Calculated properties

Zr4Ag (101) surface [I4/mmm, no. 139], 9.4 Å thin film / HSE06 (remark: doubtful: it includes the strain energy of another functional's geometry) / specific surface energy 1.78 J m⁻²
MgCd2Hg2S5 (100) surface [Imm2, no. 44], 6.2 Å thin film / MACE-MPA-0 (machine-learned potential) / specific surface energy 0.34 J m⁻²
Ag3Sn (0001) surface [P63/mmc, no. 194], 4.7 Å thin film / PBEsol / specific surface energy 0.79 J m⁻²
ScAu2Zn (110) surface [Fm-3m, no. 225], 4.6 Å thin film / r2SCAN / specific surface energy 1.08 J m⁻²
Au3Cu [R-3m], (11-20) surface, 4.3 Å film / SevenNet-0 (machine-learned potential) / specific surface energy 1.04 J m⁻²
Ta2Al (101) surface [I4/mcm, no. 140], 9.9 Å thin film / PBEsol / specific surface energy 2.55 J m⁻²
LiAlSe2 (110) surface [I-42d, no. 122], 4.1 Å thin film / TM / specific surface energy 0.34 J m⁻²
UPtGe (100) surface [Imm2, no. 44], 4.3 Å thin film / PBEsol / specific surface energy 1.62 J m⁻²
ScPt5Zn4 (110) surface [P4/mmm, no. 123], 4.1 Å thin film / PBEsol / specific surface energy 1.70 J m⁻²
MnFe2Co (11-20) surface [P-6m2, no. 187], 4.9 Å thin film / r2SCAN (remark: doubtful) / specific surface energy 1.77 J m⁻²
orthorhombic CsAgCl2 (001) surface, 11.1 Å thin film / PBEsol / specific surface energy 0.15 J m⁻²
B2CS (110) surface [I-42d, no. 122], 10.2 Å thin film / r2SCAN / specific surface energy 1.68 J m⁻²